DFT results

[r²SCAN] boron nitride (Fmm2), two-dimensional (2D) nanosheet, thickness of 4 layers: EA = 1.71 eV [lab value: BN (cubic, F-43m): electron affinity -0.3 eV]
[SevenNet-l3i5 (machine-learned potential)] GaInSc2O6 (R3): C44 = 67.53 GPa, polycrystalline Poisson's ratio ν (Hill average) = 0.325, aggregate compressional wave velocity VP = 7.103 km/s, aggregate shear-wave velocity VS = 3.616 km/s, θD^el = 529.8 K
[r²SCAN] Heusler InAu2Lu, Vac(In)⁰ defect, supercell size: 32 atoms, reference: pure elements: energy of formation = 1.61 eV
[GGA-PBE] CuBaP (11-20) surface (P63/mmc), slab thickness = 6.1 Å: EA = 2.32 eV
[PBE+D3(BJ)] HfZrN2I2 (R3m), sheet, 3 layers (remark: doubtful): valence band maximum below the vacuum level = 4.84 eV
[r²SCAN] Ni2MnScP2 (010) surface (Pmc21), slab thickness = 6.9 Å: DOS within ~0.2 eV of EF = 0.578 states/eV per atom, spin polarization near EF = -7.49 %, largest local magnetic moment (spin contribution) = 3.439 μ_B
[HSE06@PBE] BiSbTe3 (C2/m), two-dimensional (2D) nanosheet, thickness 1 layer: valence band maximum below the vacuum level = 5.25 eV
[MACE-MPA-0 (machine-learned potential)] Al5Ti2 (R-3m), Al(Ti)⁰ defect, supercell of 28 atoms, under titanium-rich conditions: energy of formation = -0.55 eV
[r²SCAN] Al6MoTi (C2/m), Vac(Al)⁰ defect (next to 8 Al, 3 Mo and 1 Ti), supercell size: 24 atoms, reference: pure elements: energy of formation = 2.21 eV
[GGA-PBE] ZnCuO2 (P-4m2), Mn(Zn) defect, 1 of 8 replaced: substitution energy = -1.40 eV
[RPBE] NbZr3Hf2N6 (P2/m), Vac(N)⁰ defect (next to 2 Hf, 2 Nb and 2 Zr), 24-site supercell: DOS within ~0.4 eV of EF = 0.327 states/eV per atom
[r2SCAN+rVV10] Ta2TiC3 (C2/m), N substituting for C (next to 6 Ta), under -0.75% of biaxial strain in the (11-20) plane ({110} on the underlying cubic axes), 1 in 12 (remark: doubtful: it includes the strain energy of another functional's geometry): substitution energy = -0.97 eV
[GGA-PBE] rock-salt ScN (Fm-3m), neutral N vacancy, 54-atom cell, Sc-rich: energy of formation = -0.73 eV
[PET-OMat-S (machine-learned potential)] Pd5Cu2 (C2/m): minimum optical phonon frequency ω_min at the Γ point (imaginary modes negative) = 84.81 cm-1
[PET-OMAD-S (machine-learned potential)] In2AlNSb2 (I-4m2), (100) surface, 8.2 Å film: surface energy = 0.43 J/m^2
[GGA-PBEsol] beryllium (P63/mmc): lattice parameter a = 2.259 Å, cell length c = 3.548 Å [lab value: a = 2.28 Å (hcp)]